crystal  space group  case  method  remark  result
SiCl adsorbed on the Si-terminated (10-11) surface of hexagonal MoSi2  -  -  rev-vdW-DF2  this method missed its lab check  E_f [SiH4(g)/HCl(g)/H2(g) reference] -1.74 eV
unimolecular decomposition of LaCl2(g) to LaCl(g) and Cl(g)  -  -  r2SCAN-D4//ωB97X-D3(BJ)  not checked against measurements; a ground state's spin is unsure  0 K bond dissociation energy 5.21 eV
the reaction Mo(NH2)I* → Mo(NH)I* + H* on Mo/N-terminated β-Mo2N(001)  -  -  harmonic transition-state theory on rev-vdW-DF2  this method missed its lab check on barriers; the program warned about an electronic state  log10 k_f(200 °C) in s⁻¹ 2.6; log10 k_f(300 °C) in s⁻¹ 4.5; log10 k_f(400 °C) in s⁻¹ 5.8; log10 of the site-normalized backward rate constant in s⁻¹ at unit coverages, 300 °C 1.8
β-gallium oxide  -  As substituting for O, oxygen site having 3 gallium neighbours, mean distance 1.87 Å, excess of spin-up over spin-down worth 1 μB at charge +2 and 0 μB at charge +1, charge +2 relaxed to a metastable form  HSE06  one charge is never the lowest (negative U); such energies were too low in their lab check  vertical transition energy for radiative electron capture, initial charge state +2 1.73 eV; vertical absorption energy for exciting an electron from the defect at charge +1 to the conduction band 3.97 eV
CHCH(O)CHCHC* dissociation into CCHCHCHO* and CH* on W(110)  -  -  rev-vdW-DF2  not checked against measurements  ΔE_r (each adsorbed species calculated separately) -0.99 eV
clean Ru(0001)  -  reaction Ru(chd)(CO)3 → Ru(chd)(CO)3* (between the inhibitors; Ru(chd)(CO)3 = tricarbonyl(1,3-cyclohexadiene)ruthenium) at a full inhibitor layer of (dimethylamino)trimethylsilane (bound by SiMe3(NMe2) → SiC5H14N* + ½ H2; 1.9 per nm²), supercell area 1.57 nm², p_gas = 10 Pa  transition-state theory on optB88-vdW//r2SCAN+rVV10  not checked against measurements; from a constrained structure, not a true saddle; the inhibitors move aside, over an unknown barrier; the top may be a constrained point on the way into the layer; with estimated vibrations  lg(k/s⁻¹) for the reaction starting from the adsorbed state, 250 °C 11.5
amorphous GaZnO_x (Ga/Zn = 1/5)  -  metal atom (of those within 4 Å) whose 1s level changes most at interstitial H (charge +1)  r2SCAN  such values missed their lab check; a learned potential made the glass; some sites include a lasting rearrangement of the glass  ⁶⁷Zn QCC magnitude (C_Q), avg. of 6 sites where the metal is Zn 21.7 MHz; lower end of the range of ⁶⁷Zn C_Q magnitudes across 6 sites occupied by zinc 14.1 MHz; 6-site maximum of the magnitude of C_Q = eQV_zz/h for Zn-67 where the atom in question is Zn 32.6 MHz; standard deviation (1σ) of the magnitude of the ⁶⁷Zn quadrupolar coupling constant C_Q over 6 Zn sites 6.1 MHz
gas-phase dissociative electron attachment e⁻ + Nb(NEt2) → Nb⁻ + NEt2  -  -  CCSD(T)//ωB97X-D3(BJ)  not checked against measurements; an atom's spin-orbit lowering may be too small  0 K thermochemical threshold energy 2.70 eV
hydroxylated α-cristobalite SiO2(101) with 4.9 single silanols per nm²  -  reaction O-SiH3* + N2H4 → O-SiH2(NHNH2)* + H2 (co-reactant's ligand exchange; following O-H* + SiH3(NiPr2) → O-SiH3* + HNiPr2; the grafted Si is bonded to one O of the surface), surface cell area 1.63 nm²  RPBE//r2SCAN+rVV10  r2SCAN+rVV10 missed its lab check on barriers; a higher saddle may lie on the way  forward reaction barrier from the adsorbed state 1.56 eV; E_TS relative to separated reactants 1.10 eV; barrier for the back reaction of the adsorbed products 1.60 eV
gas-phase DEA reaction MoOBr + e⁻ → MoBr + O⁻  -  -  ωB97M-V//ωB97X-D3(BJ)  not checked against measurements; unsure, as CCSD(T) disagrees  0 K thermochemical threshold energy 4.52 eV
amorphous form of InGaZnO4  -  O atom (bonded to 1 In, 2 Ga and 1 Zn; 3.41 Å from the defect) at an O vacancy (charge +2; the missing O was bonded to 1 In, 1 Ga and 2 Zn; nearest metals Zn at 1.9 Å, Ga at 2.1 Å, Zn at 2.5 Å, In at 3.0 Å and Ga at 3.1 Å)  r2SCAN  not checked against measurements; a learned potential made the glass; without the cell's charged background, about 0.2 eV higher per unit of positive charge; with the core hole its sign may differ  O 1s XPS binding energy shift (initial-state approximation) referenced to the mean of all O sites in the defect-free film 0.95 eV; initial-state contribution to the O 1s binding energy shift, referenced to the same atom with no defect present 0.50 eV
amorphous InGaZnO_x (In/Ga/Zn molar ratio 1/1/2)  -  O atom (bonded to 1 In, 1 Ga and 1 Zn; 2.91 Å from the defect) at interstitial H (charge -1; as a hydroxyl; nearest metals Zn at 2.6 Å, Zn at 2.6 Å, Ga at 2.6 Å, Ga at 2.6 Å and In at 2.9 Å)  r2SCAN  such values missed their lab check; a learned potential made the glass; metals trap two of the electrons, and in HSE06 such forms are almost never as stable as charge +1; includes a lasting rearrangement of the glass  oxygen-17 quadrupolar coupling C_Q 4.58 MHz; quadrupolar asymmetry 0.17
Si2Cl6 on a-Al2O3 with 7.2 F per nm²  -  coverage 0.90 × 10¹⁴ cm⁻², molecular state  rev-vdW-DF2//r2SCAN+rVV10  not checked against measurements; one small patch, and a learned potential made the glass; the surface is metastable, as it has a lower form  adsorption energy, defined as E(adsorbate/surface) − E(surface) − E(free adsorbate) -0.65 eV
Dy2O3  Ia-3  B on O's site  HSE06  -  r_min(B–Dy), charge state q = -3 2.28 angstrom; boron displacement from the lattice site in the -3 charge state 0.44 angstrom
the gas-phase ion-pair formation e⁻ + W(PF3)3 → W(PF3)2⁺ + PF3⁻ + e⁻  -  -  B2GP-PLYP-D3(BJ)//ωB97X-D3(BJ)  not checked against measurements; a ground state's spin is unsure  0 K thermochemical threshold energy 10.77 eV
gaseous PH(tBu)  -  name: (tert-butyl)hydridophosphorus  ωB97X-D3(BJ)  -  P Hirshfeld charge 0.04 e; Hirshfeld net atomic charge of the lone H substituent at the central P -0.02 e; sum of Hirshfeld atomic charges over the CMe₃ group -0.02 e; Hirshfeld spin density on P 0.86; Hirshfeld ρ_s of the terminal H at the central P 0.03; Hirshfeld spin population on the tert-butyl ligand 0.10
Ti(CH2)(CH3) adsorbed on Si-terminated C54-TiSi2(111)  -  -  RPBE//rev-vdW-DF2  the same calculation in rev-vdW-DF2 missed its lab check  reaction energy of formation from solid titanium, gaseous CH4 and gaseous H2 1.54 eV
reaction Al(C2H5)2(EtCp)* → Al(C2H5)2* + (EtCp)* on Al/Ir-terminated IrAl(110)  -  -  r2SCAN+rVV10//rev-vdW-DF2  this method puts whole depositions too far uphill  ΔE_r (each adsorbed species calculated separately) 0.24 eV
WSi2 (tungsten disilicide)  I4/mmm  Mg diffusion via vacancies, substitutional on the Si site, paired with V_Si  RPBE on r2SCAN geometries  not checked against measurements; activation energies built on it missed their lab check  migration barrier within the (001) plane 0.72 eV; upper limit on the migration energy for diffusion in all three dimensions 1.99 eV; E_saddle,max (solute hops) − E_min (solute–vacancy pair) 0.38 eV
wurtzite-phase Al0.75Sc0.25N in which 4.17% vacancies on the cation sublattice are compensated by 4.17% vacancies on the nitrogen sublattice  -  fully relaxed Al34Sc12N46 supercell, one special quasi-random structure  LDA  -  unit-cell edge length a 3.232 angstrom; lattice constant c 4.862 angstrom
Ir(111)-(2×2) with 0.25 ML of O in fcc sites  -  Zn atom (in C2H5Zn; bonded to C, and to 3 Ir of the surface) of reacted ZnEt2 (split into C2H5Zn (on Ir) and C2H5 (on Ir)), adsorbed at a surface density of 0.98 × 10¹⁴ per cm²  PBEsol ΔSCF on r2SCAN+rVV10 geometries  not checked against measurements; other products may be lower  core-level Zn 2p3/2 binding-energy shift (relative to Zn bonded to 2 C in gaseous ZnEt2, after adding the adsorbate-free surface's work function) -1.73 eV
diamond-cubic Ge  Fd-3m  interstitial Si, neutral  HSE06 (partly with r2SCAN force constants) + T-matrix and Boltzmann transport  the same calculation in r2SCAN missed its lab check; from a small supercell, whose images affect the defect strongly  κ_ph (T = 300 K, n_def = 1 × 10¹⁷ cm⁻³) 66.4 W/m-K; lattice thermal conductivity (LTC) with 1 × 10^18 defects/cm^3 at room temperature 65.5 W/m-K; κ_ph (T = 300 K, n_def = 1 × 10¹⁹ cm⁻³) 58.7 W/m-K; phonon thermal conductivity at room temperature and a defect density of 1 × 10²⁰ cm⁻³ 37.4 W/m-K; κ_ph (T = 300 K, n_def = 1 × 10²¹ cm⁻³) 15.3 W/m-K
amorphous SiOCN (hydrogen content 11 at.%, cell composition Si40O40N18C10H14)  -  one HCl molecule, at the transition state in one cell's bottleneck window, ringed by 7 silicon, 2 nitrogen and 5 oxygen atoms, centered 1.75 Å from the nearest atom of the unperturbed matrix, closest approach 1.84 Å between hydrogen and oxygen  r2SCAN+rVV10  the glass is a bond-switching model; for the intact gas, which may also react with the glass  rigid-host harmonic ω_max of the guest 2590 cm⁻¹; harmonic wavenumber ν̃ of the 2nd highest guest mode in a rigid glass matrix 680 cm⁻¹; ω_harm of the guest (3rd highest mode, fixed host) 520 cm⁻¹; 4th highest guest harmonic frequency in the frozen-host approximation 310 cm⁻¹; 5th highest guest harmonic frequency in the frozen-host approximation 210 cm⁻¹
product complex of the gas-phase reaction RuCp2 + Si(NH2)4 → Ru(NHSi(NH2)3)Cp + CpH  -  singlet; second reactant: a molecular model of an amino group; surface modeled: silicon nitride  PW6B95-D3(BJ)//ωB97X-D3(BJ)  not checked against measurements  ΔH_298 with respect to the isolated reactants 165.8 kJ/mol
reaction Co(iPr-amd)* → Co(CH3CH(CH2)NC(CH3)NCH(CH3)CH3)* + H* on Al/Co-terminated CoAl(110)  -  iPr-amd: N,N'-diisopropylacetamidinate  r2SCAN+rVV10//rev-vdW-DF2  this method puts whole depositions too far uphill; the energy of spin polarization is rev-vdW-DF2's; the program warned about an electronic state; the slab's lower magnetic state isn't used  ΔE_r (each adsorbed species calculated separately) -0.32 eV
gaseous SiBr3CH3  -  -  ωB97X-D3(BJ)  -  permanent electric dipole moment (μ) 1.94 D
ferroelectric LiNbO3  R3c  Ta on Nb's site  r2SCAN with HSE06 band edges  a further charge may be stable  q_min (lowest stable charge state) 0.00 e
wurtzite-structure AlN with 8.33% of its cation sites occupied by Gd  -  (0001) film, biaxial strain ε = +1%, one Al44Gd4N48 quasirandom cell, no domain walls  r2SCAN  not checked against measurements  e33 1.76 C/m²; e31 -0.56 C/m²; e15 -0.26 C/m²; thin-film piezoelectric stress constant e31,f (clamped) -1.18 C/m²
polar o-phase of HfO2 (Pca2_1) with Sn substituting 3.12% of the cations and 3.12% of the O sites left vacant without charge compensation  -  fully relaxed, one Hf31SnO62 SQS, uniform shift-across (SA) switching path through Pbcm, O passing through the cation planes  PBEsol  not checked against measurements  energy barrier to polarisation reversal, ΔE_b 168.2 meV per formula unit; total energy change on polarization reversal with the dopant configuration frozen 37.3 meV per formula unit; P_s = ΔP/2 along the c axis 69.3 μC cm⁻²
Cs + La system (two neutral atoms in free space)  -  lowest electronic state found, relative to the separated-atom limit  scalar-relativistic LDA  not checked against measurements  interaction energy at a separation of 1.4 Å 86.34 eV; interaction energy at a separation of 1.5 Å 61.99 eV; interaction energy at a separation of 1.6 Å 43.48 eV; interaction energy at a separation of 1.8 Å 21.58 eV; interaction energy at a separation of 2 Å 10.31 eV; interaction energy at a separation of 2.2 Å 4.453 eV
gaseous SiMe3(NiPr2)  -  name: (diisopropylamino)trimethylsilane  binary-encounter-Bethe (BEB) theory on Hartree-Fock orbitals with an ωB97M-V threshold  not checked against measurements  Maxwell-averaged electron ionisation rate coefficient ⟨σv⟩ at T_e = 2 eV 7.1e-16 m³/s; Maxwell-averaged electron ionisation rate coefficient ⟨σv⟩ at T_e = 3 eV 5.3e-15 m³/s; Maxwell-averaged electron ionisation rate coefficient ⟨σv⟩ at T_e = 5 eV 3.5e-14 m³/s; Maxwell-averaged electron ionisation rate coefficient ⟨σv⟩ at T_e = 10 eV 1.9e-13 m³/s
amorphous In-Ga-Zn oxide (In:Ga:Zn = 1:2:1)  -  O atom (bonded to 2 Ga and 1 Zn at 1.86 to 2.06 Å), defect-free, quenched sample 1  HSE06 on r2SCAN geometries  such values missed their lab check; a learned potential made the glass  oxygen-17 quadrupolar coupling C_Q 3.79 MHz